Calculated properties

When Li2RhAs [P4/nmm] is calculated with DFT (r2SCAN), the density is 5.93 g cm⁻³, the energy relative to competing phases is 144 meV atom⁻¹, the cohesive energy is 3.42 eV per atom and the electronic DOS g(EF) is 0.42 per eV per atom.
When Be5 Ru3 Si1 [No. 38] (no spin) is calculated with DFT (r2SCAN), the density is 6.35 g cm⁻³, the cohesive energy is 4.86 eV per atom and the electronic DOS g(EF) is 0.386 per eV per atom.
We ran DFT (r2SCAN) on Cd1 O4 Sn1 Sr1 [No. 14] and found that its density is 6.78 g cm⁻³ and its cohesive energy is 4.58 eV per atom.
When aluminium orthoborate (AlBO3) [No. 15] is calculated with DFT (r2SCAN), the density is 3.81 g cm⁻³ and the cohesive energy is 6.57 eV per atom.